According to PBEsol, rubidium zinc phosphide (RbZnP) in P-6m2, hexagonal has an elastic constant C13 of 9.01 GPa, an elastic constant C33 of 57.52 GPa, an elastic constant C44 of 15.84 GPa, a Poisson's ratio (Hill average) of 0.223, a longitudinal speed of sound in a polycrystal of 4.367 km/s and a transverse speed of sound in a polycrystal of 2.606 km/s.

According to HSE12s, copper aluminum gallium oxide (Cu₂AlGaO₄) in R-3m, rhombohedral has an elastic constant C13 of 95.63 GPa, an elastic constant C33 of 564.6 GPa, an elastic constant C44 of 30.73 GPa, a Poisson's ratio (Hill average) of 0.325, a longitudinal speed of sound in a polycrystal of 6.980 km/s and a transverse speed of sound in a polycrystal of 3.557 km/s.